First-principles data

crystal, case, theory, remark, "infrared intensity (per cell, field normal to the surface) [km/mol]"
otherwise H-covered Si(001)-2×1, "band of the symmetric stretch of H bonded to B and Si (mixed with the antisymmetric stretch of H bonded to B and Si; one mode per cell) at the reacting site after the step B2H6(g) → BH3* + BH3(g) (at the two atoms of one dimer (bare Si and bare Si)), 2.4 nm² cell", rev-vdW-DF2, not checked against measurements; the product may have lower forms, 5.7
α-cristobalite SiO2(101) surface with 4.9 single silanol groups per nm², "band of the antisymmetric deformation of CH3 bonded to O (6 modes per cell) at the reacting site after the step O-H* + Hf(OMe)4 → O-Hf(OMe)3* + MeOH, A_cell = 1.6 nm²", rev-vdW-DF2, not checked against measurements; the product may have lower forms, 8.5
"NH2/NH-terminated β-Si3N4(0001) (6.0 NH2 nm⁻², 6.0 NH nm⁻²)", "band of the symmetric N-H stretch of weakly hydrogen-bonded NH2 bonded to Hf and Si (one mode per cell) at the reacting site after the step N-H* + Hf(OMe)4 → N-Hf(OMe)3* + MeOH, A_cell = 1.5 nm²", PBEsol, not checked against measurements; the product may have lower forms, 0.2